First-principles data

HSE06 predicts that Mg3CdS4 in Pm-3m has a formation energy from the elements of -1.33 eV atom⁻¹.
r²SCAN+rVV10 gives Tl5SrTiNbSe8 in Pc a formation energy from the elements of -0.94 eV atom⁻¹.
r²SCAN predicts that CrMnSi4 in P6222 has a formation energy from the elements of -0.18 eV atom⁻¹.
HSE06+D3 predicts that RhB in F-43m has a formation energy from the elements of -0.03 eV atom⁻¹.